Computed values

tricadmium silicate (P4/nmm), In_Cd, 2c site at fractional coordinates (0.25, 0.25, 0.46), growth optimized for forming this defect by r2SCAN with HSE06 band edges (remark: further charges may be stable) → formation energy (charge +1, Fermi level at VBM) -2.56 eV, formation energy (charge 0, Fermi level at VBM) -0.07 eV
sulvanite-type copper tantalum sulfide, P_S, growth conditions most conducive to defect formation by r2SCAN with HSE06 band edges (remark: further charges may be stable) → formation energy (charge +1, Fermi level at VBM) 1.41 eV, formation energy (charge -1, Fermi level at VBM) 2.38 eV
PbTi2O6 (C2/m), V_Pb, at the chemical potentials of the host's decomposition phases by r2SCAN with HSE06 band edges (remark: further charges may be stable) → formation energy (charge +4, Fermi level at VBM) -1.35 eV, formation energy (charge +3, Fermi level at VBM) -0.27 eV, formation energy (charge +2, Fermi level at VBM) 1.10 eV, formation energy (charge +1, Fermi level at VBM) 2.28 eV, formation energy (charge 0, Fermi level at VBM) 3.55 eV, formation energy (charge -1, Fermi level at VBM) 5.60 eV
barium hexaselenohypodiphosphate (P21/c), As_Se, Wyckoff position 4e (0.33, 0.52, 0.26), at the chemical potential limit most favorable to the defect by r2SCAN+rVV10 with HSE06 band edges → formation energy (charge +3, Fermi level at VBM) 0.56 eV, formation energy (charge +2, Fermi level at VBM) 0.50 eV, formation energy (charge +1, Fermi level at VBM) 0.64 eV, formation energy (charge 0, Fermi level at VBM) 1.32 eV, formation energy (charge -1, Fermi level at VBM) 2.71 eV